Computed values

When LiMnNiO$_{4}$ (Imma, orthorhombic) is calculated with r²SCAN+U, averaged at 300 K, the mean hole effective mass m$_{h}$* is 1.97 m₀. We ran r²SCAN, averaged at 300 K on AsTeY (Pnma, orthorhombic) and found that its mean hole effective mass m$_{h}$* is 0.36 m₀.